Calculated properties

Formula, Space group, Method, Result, experiment
TlLuO₂, R3̄m, DFT-r2SCAN, density ρ 10.59 g/cm3; E_hull (compound itself excluded from the hull) 104 meV/atom; E_coh per atom 5.58 eV/atom, -
W₃SeF₁₆, P1, r2SCAN+rVV10, density ρ 5.12 g/cm3; E_hull (compound itself excluded from the hull) 30 meV/atom; E_coh per atom 4.79 eV/atom, -
Ti11IrO24, Pmmm, r2SCAN+U, density ρ 4.85 g/cm3; E_hull (compound itself excluded from the hull) 27 meV/atom, -
Li₄Cu₂SbAsS₈, P1, DFT-r2SCAN, density ρ 3.10 g/cm3; E_hull (compound itself excluded from the hull) 13 meV/atom; E_coh per atom 3.44 eV/atom, -
Na₃MoO₅, P4/nmm, r2SCAN+U, density ρ 2.98 g/cm3; E_hull (compound itself excluded from the hull) 121 meV/atom, -
CsMg₂Au₄, P4/mmm, DFT-PBEsol, density ρ 9.62 g/cm3; E_hull (compound itself excluded from the hull) 134 meV/atom; density of states at the Fermi energy 0.34 per eV per atom, -
AlTa3N4, P63/mmc, DFT-PBEsol, density ρ 12.96 g/cm3; E_hull (compound itself excluded from the hull) 126 meV/atom; density of states at the Fermi energy 0.05 per eV per atom, -
rocksalt manganese mononitride, Fm3̄m, DFT-r2SCAN, density ρ 6.22 g/cm3, -
titanium monosulfide, P4/nmm, r2SCAN+rVV10, density ρ 4.29 g/cm3; E_hull (compound itself excluded from the hull) 182 meV/atom; E_coh per atom 5.51 eV/atom; density of states at the Fermi energy 0.77 per eV per atom, "TiS (hexagonal, P63/mmc): density 4.46 g/cm³ (theoretical density)"
CaAg₃F₆, Cmmm, DFT-r2SCAN, density ρ 5.03 g/cm3; E_hull (compound itself excluded from the hull) 62 meV/atom; E_coh per atom 3.68 eV/atom, -
Pd₂In₃, P3̄m1, DFT-r2SCAN, density ρ 9.27 g/cm3; E_hull (compound itself excluded from the hull) -38 meV/atom; E_coh per atom 3.63 eV/atom; density of states at the Fermi energy 0.27 per eV per atom, -
Zr3Cu3GeSi2, Fmmm, DFT-r2SCAN, density ρ 6.91 g/cm3; E_hull (compound itself excluded from the hull) 4 meV/atom; E_coh per atom 5.35 eV/atom; density of states at the Fermi energy 0.30 per eV per atom, -
ReIr₂Al₄, I4₁/amd, revTPSS, density ρ 11.77 g/cm3; density of states at the Fermi energy 0.27 per eV per atom, -
CaYNiTaO₆, Pc, r2SCAN+U, density ρ 6.59 g/cm3; E_hull (compound itself excluded from the hull) 5 meV/atom, -
CrICl, Pmmn, r2SCAN+rVV10, density ρ 4.08 g/cm3; E_hull (compound itself excluded from the hull) 46 meV/atom; E_coh per atom 3.15 eV/atom, -
Mg12Zn3AlSe16, R3m, DFT-r2SCAN, density ρ 3.61 g/cm3; E_hull (compound itself excluded from the hull) 51 meV/atom; E_coh per atom 3.42 eV/atom, -